DFT results

r2SCAN+rVV10 run on Ta(NtBu)(NMe2)3 adsorbed on hydroxylated α-Al2O3(0001), with 15.3 bridging OH per nm², intact molecule, surface coverage 0.73 nm^-2 (remark: not checked against measurements) finished: adsorption energy, negative when adsorption is favourable = -1.14 eV
RPBE-D3//r2SCAN+rVV10 run on NiCp2 adsorbed on amorphous SiO2 with 4.1 OH per nm², coverage 0.69 per nm², intact (remark: the same calculation in r2SCAN+rVV10 missed its lab check; one small patch, and a learned potential made the glass; the surface is metastable, as it has a lower form) finished: adsorption energy, negative when adsorption is favourable = -0.84 eV
r2SCAN+rVV10 run on HF adsorbed on Si(100)-(2×1), with one F on each dimer atom, coverage 0.85 per nm², intact (remark: not checked against measurements) finished: adsorption energy, negative when adsorption is favourable = -0.42 eV
RPA+rSE@PBEsol//r2SCAN+rVV10 run on SiH4 on clean anatase TiO2(101), intact molecule, surface coverage 0.86 nm^-2 (remark: not checked against measurements) finished: adsorption energy, negative when adsorption is favourable = -0.38 eV
RPA@PBEsol//r2SCAN+rVV10 run on Mo(CO)6 on amorphous Si3N4 (4.3 NH2 and 4.3 NH per nm²), intact molecule, surface coverage 0.86 nm^-2 (remark: not checked against measurements; one small patch, and a learned potential made the glass; the surface is metastable, as it has a lower form; at best metastable, as a reacted form is lower in r2SCAN+rVV10) finished: adsorption energy, negative when adsorption is favourable = -0.41 eV
RPBE//rev-vdW-DF2 run on AlCpI2 adsorbed on Al/Ni-terminated NiAl(110) (remark: the same calculation in rev-vdW-DF2 missed its lab check; some starts fell apart, so it may be short-lived) finished: surface binding energy of the adsorbate, E_b (negative if bound) = -0.33 eV, formation energy w.r.t. Al(s) + CH4(g) + HI(g) + H2(g) = 4.29 eV
RPBE-D3//r2SCAN+rVV10 run on AlMe3 adsorbed on chlorinated monoclinic HfO2(-111), with 2.3 terminal Cl and 6.9 bridging Cl per nm², intact molecule, surface coverage 0.76 nm^-2 (remark: not checked against measurements; counts from the monomer, though the vapour can be largely dimers) finished: adsorption energy, negative when adsorption is favourable = -0.54 eV
RPBE//rev-vdW-DF2 run on CH3CHCH2 on the Al/Sc-terminated (111) surface of Al3Sc (remark: the same calculation in rev-vdW-DF2 missed its lab check) finished: surface binding energy of the adsorbate, E_b (negative if bound) = 0.01 eV, formation energy relative to CH4(g) and H2(g) = 3.05 eV
rev-vdW-DF2 run on chd adsorbed on N/Ti-terminated TiN(100), chd: 1,3-cyclohexadiene (remark: this method missed its lab check) finished: surface binding energy of the adsorbate, E_b (negative if bound) = -0.79 eV, formation energy relative to CH4(g) and H2(g) = 5.76 eV
r2SCAN+rVV10 run on CH2F2 adsorbed on bare Rh(111), coverage 1.01 per nm², intact (remark: this method missed its lab check) finished: adsorption energy, negative when adsorption is favourable = -0.36 eV
RPBE//rev-vdW-DF2 run on O2 adsorbed on Si-terminated tetragonal MoSi2(112) (remark: the same calculation in rev-vdW-DF2 missed its lab check; the surface itself rearranges; some starts fell apart, so it may be short-lived) finished: surface binding energy of the adsorbate, E_b (negative if bound) = -1.65 eV, formation energy relative to H2O(g) and H2(g) = 3.07 eV
rev-vdW-DF2 run on EtSH/Pd(111) (clean surface), intact molecule, surface coverage 0.95 nm^-2 (remark: the same calculation in r2SCAN+rVV10 missed its lab check) finished: adsorption energy, negative when adsorption is favourable = -1.32 eV
RPBE//rev-vdW-DF2 run on CH3N(CH3)CH2C(CH3)O* on Si-terminated NiSi2(111) (remark: the same calculation in rev-vdW-DF2 missed its lab check) finished: surface binding energy of the adsorbate, E_b (negative if bound) = -0.32 eV, formation energy w.r.t. CH4(g) + H2O(g) + NH3(g) + H2(g) = 6.05 eV
rev-vdW-DF2 run on SiH3(NMe2) adsorbed on bare C54-TiSi2(001), intact molecule, surface coverage 0.64 nm^-2 (remark: not checked against measurements; the thin slab distorts; the surface is metastable, as it has a lower form) finished: adsorption energy, negative when adsorption is favourable = -1.64 eV
r2SCAN+rVV10 run on SiHCl3 on H-covered Ru(0001) (θ_H = 1 ML, fcc hollows), intact molecule, surface coverage 0.99 nm^-2 (remark: not checked against measurements) finished: adsorption energy, negative when adsorption is favourable = -0.42 eV
r2SCAN+rVV10 run on hexafluoroacetylacetone (enol) adsorbed on bare bixbyite Y2O3(111), intact molecule, surface coverage 0.52 nm^-2 (remark: not checked against measurements; at best metastable, as a reacted form is lower in r2SCAN+rVV10) finished: adsorption energy, negative when adsorption is favourable = -3.23 eV